First-principles data

Within r²SCAN on r²SCAN+rVV10 geometries, a surface Ni atom (bonded to H, 6 Al and 4 Ni, and to 2 B of the adsorbate; level with the adsorbate-free surface's top heavy atom) beside reacted B2H6 (split into B2H5 (on Al and Ni) and H (on Ni)) on clean (110) surface of NiAl (adsorption density 1.08 nm⁻²) (remark: other products may be lower) is found to have a Bader charge of Ni (ground state) of -1.02 e and a Bader charge of Ni (with the core hole, counting its charge) of -0.39 e.

Within LAK on r²SCAN geometries, an O atom (bonded to 1 In, 1 Ga and 1 Zn at 1.80 to 2.14 Å) in amorphous 4:2:3 indium-gallium-zinc oxide (quenched structure 6, no defects) (remark: such values missed their lab check; a learned potential made the glass) is found to have a quadrupole coupling C_Q of ¹⁷O of 3.66 MHz.

Within r²SCAN+rVV10, the reaction HfCp(NMe2)3 → Hf(NMe2)3* + C5H5* (HfCp(NMe2)3 = (cyclopentadienyl)tris(dimethylamido)hafnium) on clean molybdenum (110) surface (1.12 nm² supercell) (remark: crowded by its periodic images; the saddle covers only part of the step) is found to have a Hf-C distance at the transition state (a bond that the reaction breaks, shortest of 5) of 2.23 Å, a Hf-C distance at the transition state (a bond that the reaction breaks, longest of 5) of 4.41 Å and a lower bound on the transition state's imaginary frequency of 36 cm-1.

Pca2₁ HfO2 with Sc on 12.5% and Ta on 12.5% of the cation sites (stress-free, one Hf24Sc4Ta4O64 SQS, homogeneous ferroelectric reversal along the tetragonal-mediated path) was studied in r2SCAN (remark: the same calculation in r2SCAN+rVV10 missed its lab check; the tetragonal structure is distorted; real films switch at far lower fields), where its intrinsic coercive field from the path's steepest slope (forward) equals 16.4 MV/cm and its intrinsic coercive field from the path's steepest slope (backward) equals 17.8 MV/cm.